Simulation summary

AuAl in P2<sub>1</sub>/m, off-stoichiometric, +0.2 at.% Al, cell angle beta = 92 deg
functional: r2SCAN + dilute-defect thermodynamics
remark: this method missed its lab check on diffusion in compounds; a lower path may exist
sum of effective vacancy formation and migration energies for Au vacancy diffusion along b at 300 °C: 1.19 eV
Q<sub>eff</sub> ∥ b (300 °C, Al antisite-vacancy pair, formation + migration): 0.88 eV
Q<sub>eff</sub> ∥ b (300 °C, Au antisite-vacancy pair, formation + migration): 3.77 eV
effective diffusion activation energy parallel to b at 300 °C, divacancy mechanism, including formation and migration terms: 1.78 eV
sum of effective formation and migration energies for Al interstitial diffusion along b at 300 °C: 1.64 eV